Compound	Symmetry	Case	Theory	Remark	Magnetic moment of Nb (on the site nearest the fault plane) [μB]	Magnetic moment of Nb (far from the fault) [μB]
ruthenium monoaluminide (RuAl)	Pm-3m	Nb substituting for Ru at the unstable stacking fault for [001] slip on the (110) plane	r²SCAN	this method probably overstates the magnetism	0.49	0.00